First-principles data

monoclinic HfO$_2$ [#14], Ag dopant on a Hf site, μ$_{tot}$(q = +1) = 0 μB, μ$_{tot}$(q = 0) = 1 μB by HISS (remark: one charge is never the lowest (negative U); such values missed their lab check) => vertical emission energy if radiative (electron capture at charge +1) 3.04 eV
rearranged configuration of a-Ta$_2$O$_5$ with surface OH after HF adsorption at 6.3 molecules/nm², in-plane supercell area: 1.27 nm2 by r²SCAN+rVV10 (remark: a rebuilt layer, which a real surface needn't reach; one patch of a glass that a learned potential made) => number of broken back bonds in the cell 4
amorphous Ga-Zn oxide (Ga:Zn = 5:1), interstitial H (charge 0; as H on metal; nearest metals Ga at 2.0 Å, Ga at 2.1 Å, Ga at 2.3 Å, Ga at 2.5 Å and Ga at 3.0 Å) by r²SCAN (remark: not checked against measurements; a learned potential made the glass; this form is never the stable one in HSE06) => standard deviation of the whole ESR pattern from In, Ga and H hyperfine splittings 21.2 mT, standard deviation of the whole ESR pattern from In, Ga and H hyperfine splittings (without the nucleus that adds most) 7.1 mT, participation ratio of the spin (as a share of a cell of about 170 atoms) 0.024
COS on β-Si$_3$N$_4$(0001) with surface coverages of 6.0 NH$_2$/nm² and 6.0 NH/nm², undissociated, 0.67 molecules/nm² by r²SCAN+rVV10 => deformation energy of the surface 0.01 eV, deformation energy of the adsorbate 0.00 eV, interaction energy of the deformed adsorbate and surface -0.28 eV, nonlocal dispersion term of the adsorption energy -0.17 eV, zero-point energy change on adsorption 0.01 eV, highest harmonic wavenumber of the adsorbate 2096 cm-1